First-principles data

hexagonal InSnSb (P6$_3$mc), Mg substituting for In (MgIn), 12.5% Mg doping
functional: r²SCAN+SOC
near-Fermi-level density of states (DOS, window half-width ≈ 0.4 eV): 0.342 states/eV per atom

tetragonal Zr$_2$TaRh (P4/mmm), Hf substituting for Ta (HfTa), sublattice concentration 1/8
functional: HSE
near-Fermi-level density of states (DOS, window half-width ≈ 0.4 eV): 0.664 states/eV per atom